DFT results

compound	space group	system	functional	remark	result
In2LuAlSe4S2	P1	-	r²SCAN	-	hole eff. mass (directional harmonic avg.) 0.737 m_0; highest Γ-point phonon frequency of the simulation cell 303.2 cm⁻¹; mixing energy relative to In2LuAlS6 and In2LuAlSe6 in the R3 structure 8.671 meV/atom
Y2Rh2Sb	Immm	-	DFT-LDA	-	density of states N(E) averaged over approximately EF ± 0.2 eV 0.468 states/eV per atom
CoPdNi4	P2/m	-	HSE	doubtful: the cell isn't fully relaxed	density of states N(E) averaged over approximately EF ± 0.4 eV 0.330 states/eV per atom; spin polarization P close to the Fermi level -38.66 %; largest single-site spin moment (m_max) 2.442 μ_B
YSc2AlN4	Pm	-	GGA-PBEsol	without LO-TO splitting	top zone-centre optical mode 684 cm⁻¹
Ta2W4Mo	R-3m	+1.6% uniaxial strain along [0001]	rVV10	-	volume 17.0 Å3/atom
C2Ge7Si3	P3m1	-	HSE	-	heat of formation 0.46 eV atom⁻¹
BeZn4Se3Te2	Imm2	-0.5% uniaxial strain along [010]	RS-DDH	-	computed energy band gap 2.28 eV
RuRh2	P-3m1	-	PET-OMat-S (machine-learned potential)	-	volume 14.0 Å3/atom
Ti2VSi2Ge	Cmmm	-	PBEsol+DMFT	-	largest screened d-shell local moment in the paramagnetic phase 0.260 μ_B; instantaneous d-shell moment (maximum over sites) 1.843 μ_B; quasiparticle mass renormalization 1.207
SrPdAg4	P-6m2	-	GGA-PBEsol	-	volume 20.1 Å3/atom
Cs2LaLuS4	P-3m1	-	r²SCAN	-	total (electronic + ionic) dielectric constant 12.2
tetragonal CaWO4	-	-1.5% uniaxial deformation along [001]	GGA-PBEsol	-	ΔE vs. the undeformed cell 1.013 meV/atom; uniaxial normal stress (compression negative) -1.708 GPa
BaAl2H2	P-3m1	-	PET-OMAD-S (machine-learned potential)	-	compression modulus 39 GPa
Sc3RuRh2	P-3m1	-	r²SCAN	doubtful: it includes the strain energy of another functional's geometry	heat of formation -0.95 eV atom⁻¹
VFeP	P6_3/mmc	-	DFT-LDA	-	density of states N(E) averaged over approximately EF ± 0.2 eV 1.087 states/eV per atom
Ba2MgTeO6	Fm-3m	-	OFR2	-	heat of formation -2.40 eV atom⁻¹